Formula & Symmetry & System & Theory & Result \\
\hline
tetragonal GeSSc & P4/nmm, No. 129 & fixed YGeS cell & rev-vdW-DF2 & average DOS within approximately ±0.2 eV of the Fermi level 0.398 states/eV per atom \\
TaFeCoPb & F-43m & - & PBEsol+SOC & average DOS within approximately ±0.2 eV of the Fermi level 0.326 states/eV per atom; highest spin magnetic moment among all atomic sites 1.268 μB; maximum absolute m$_{orb}$ over all atomic sites 0.075 μB \\
hexagonal CdCu$_{6}$Si & P-6m2, No. 187 & - & PET-MAD-S 1.6 (machine-learned potential) & C44 46.77 GPa; Voigt-Reuss-Hill Poisson ratio ν$_{VRH}$ 0.334; polycrystalline longitudinal sound velocity 4.739 km/s; isotropic aggregate V$_{S}$ 2.366 km/s; Θ$_{D}$ (elastic) 339.6 K \\
GaAl3N3P & Amm2 & at 1.5 GPa & r2SCAN & mean atomic volume 12.6 A^3/atom \\
triclinic Ag$_{2}$Cs$_{2}$HfSSe$_{3}$ & P1, No. 1 & - & r2SCAN & lattice parameter along the a axis 6.274 Å; cell length b 6.295 Å; c 7.847 Å; mass per unit volume 5.430 g/cm³; nearest-neighbor distance averaged over all atoms 2.765 Å \\
W2SSe3 & P3m1 & - & optB88-vdW & mean atomic volume 20.7 A^3/atom \\
monoclinic O$_{4}$Si$_{3}$ & P2$_{1}$/c, No. 14 & - & HSE06 & theoretical band gap 1.09 eV \\
orthorhombic BeS$_{3}$Zn$_{2}$ & Imm2, No. 44 & - & PBEsol & incompressibility 84 GPa \\